crystal; space group; case; method; remark; binding energy of interstitial hydrogen to the vacancy excluding ZPE (positive for attraction) [eV]; interstitial H–vacancy binding energy including zero-point energy (positive = attractive) [eV]
AlTiN2; I4_1/amd; bound H–vacancy pair, with the vacancy on the Ti site,, H next to 1 N, one Al atom moved from its own site to a site of Ti; DFT-r2SCAN; "not checked against measurements; the lone vacancy reconstructs, with one Al atom moved from its own site to a site of Ti"; 2.10; 2.07
ruthenium aluminide; Pm-3m; bound H–vacancy pair, with the vacancy on the Ru site,, H next to 1 Ru; DFT-r2SCAN; not checked against measurements; 0.54; 0.60